DFT results

GGA-PBEsol run on Na₂SeI₄ (I4/mmm) finished: me* = 0.35 m₀
HSE run on Cs3Ag2AuCl6 (C2/m) finished: me* = 0.64 m₀
HSE run on Mg₂ZnS₂Se (Cmc2₁) finished: me* = 0.22 m₀
SCAN run on Cs₂NaTaSe₄ (I4̄2m) finished: me* = 0.77 m₀
DFT-LDA run on ordered RbNaSe₀.₅Te₀.₅ (P4mm) finished: me* = 0.21 m₀
GGA-PBEsol run on Na₂BaSiTe₄ (I4̄2m) finished: me* = 0.37 m₀
PBEsol+U run on titanium orthosilicate (TiSiO₄) (I4̄m2) (remark: doubtful) finished: me* = 5.19 m₀
r²SCAN run on ZnSnSeO₆ (P312) finished: me* = 0.26 m₀
r²SCAN run on MgBi4O8 (P-1) finished: me* = 0.67 m₀
rev-vdW-DF2 run on Li2AgAuTiS4 (I222) finished: me* = 0.55 m₀
rVV10 run on CaGe₂Br₆ (R3̄m) finished: me* = 0.39 m₀
optB88-vdW run on CaCd₂Zn₂Se₅ (R3m) finished: me* = 0.09 m₀
r²SCAN+rVV10 run on ZnInAlSe4 (I-4) finished: me* = 0.18 m₀
optB86b-vdW run on Sn3Pt2S8Se2 (P3m1) (remark: doubtful: the gap is so narrow that the bands may be inverted) finished: me* = 0.45 m₀
TASK run on Sr₃PbO₄ (Pm3̄m) finished: me* = 0.38 m₀
GGA-PBEsol run on potassium tellurite (K₂TeO₃) (P321) finished: me* = 1.14 m₀
optB88-vdW run on SrCaO2 (I41/amd) finished: me* = 0.54 m₀
r²SCAN run on GaBr₂I (P6₃/mmc) finished: me* = 0.57 m₀
r²SCAN+rVV10 run on Si₃Ge₂Sn (I4̄m2) finished: me* = 0.28 m₀
N12 run on InAl₂AsPSb (C2) finished: me* = 0.11 m₀
HISS run on CdGa2SnAs4 (I-42m) finished: me* = 0.06 m₀
vdW-DF3-opt2 run on GaAl6Sb7 (R3m) finished: me* = 0.07 m₀
r²SCAN run on Mg₂CuInSe₄ (I4̄2m) finished: me* = 0.15 m₀
HSE run on Cd₂Mg₃ZnO₆ (P1) finished: me* = 0.30 m₀